Computed values

Task: estimate the HSE06 hybrid DFT result for the (010) surface of GaAlAsSb [Pmm2] (10.5 Å film).
Answer: E_surf 0.63 J m-2

Task: estimate the RS-DDH result for a neutral vacancy on the Se sublattice (site 2 of 4) in BaGe3Se4 [Pm] (32-site supercell).
Answer: calculated largest energy gap near the Fermi level 0.663 eV

Task: estimate the vdW-DF result for Mg substituting for Cu in T′-La2CuO4 [I4/mmm] (1 in 5).
Answer: electronic density of states near the Fermi level (within about 0.4 eV) 0.105 states/eV per atom

Task: estimate the optB88-vdW result for a neutral vacancy on the Pd sublattice (site 5 of 5) in TiPd12Sn3 [P4/mmm] (32-atom supercell, referenced to the pure elements) (remark: doubtful: it includes the strain energy of another functional's geometry).
Answer: formation enthalpy 0.73 eV

Q: What does PET-OMat-S (machine-learned potential) give for MoCoSi [F-43m]?
A: The bulk elastic modulus is 177 GPa.

Task: estimate the r2SCAN+rVV10 result for ZnMoN2 [P6_3/mmc].
Answer: calculated band gap E_g 0.50 eV

Q: What does MACE-MPA-0 (machine-learned potential) give for Ca2AlNbO6 [P2_1/c]?
A: The formation energy is -3.12 eV atom⁻¹.

Q: What does PET-OMat-S (machine-learned potential) give for a Rb-for-K substitution in K3B6O10Br [R3m] (substitution level 1/6)?
A: The substitution energy is 0.15 eV.

Task: estimate the r2SCAN meta-GGA result for the (100) surface of In2Ga2S3Se3 [C2] (14.3 Å film).
Answer: electron affinity χ 5.26 eV

Task: estimate the r2SCAN+rVV10 result for a Ga-for-Mo substitution in molybdic anhydride-II [P2_1/m] (substitution level 1/8).
Answer: substitution energy 4.65 eV

Q: What does SOGGA give for BaSrLi2Bi2Te6 [Pm]?
A: The hole effective mass (harmonic mean over directions) is 0.590 m_0 and the alloy formation enthalpy from the P21/m parent compounds BaLiBiTe3 and SrLiBiTe3 is 2.175 meV per atom.

Task: estimate the TM result for Co3Pd [I4/mmm].
Answer: electronic density of states near the Fermi level (within about 0.2 eV) 0.900 states/eV per atom, Fermi-surface average of v_F 3.332 10⁵ m/s, spin polarization ratio near the Fermi energy -69.46 % and maximum local spin moment 1.876 μ_B

Q: What does r2SCAN+rVV10 give for a (100) slab of tantalum diboride (TaB2) [I4_1/amd] (film thickness 4.8 Å)?
A: The electronic density of states near the Fermi level (within about 0.2 eV) is 0.365 states/eV per atom.

Q: What does DFT (PBEsol) give for a Sb-for-Se substitution (next to 2 Cd, 1 Hg and 1 Zn) in Cd3Hg3Zn2Se8 [Cmm2] (substitution level 1/16)?
A: The calculated HOMO-LUMO energy gap ΔE_HL is 0.000 eV.

Q: What does HISS give for La2AuGe [P4/mmm]?
A: The electronic density of states near the Fermi level (within about 0.4 eV) is 0.630 states/eV per atom.

Task: estimate the DFT (PBEsol) result for a neutral vacancy on the Ge sublattice (site 3 of 3) in Sn3Ge5 [Pmm2] (32-site supercell).
Answer: electronic density of states near the Fermi level (within about 0.4 eV) 0.235 states/eV per atom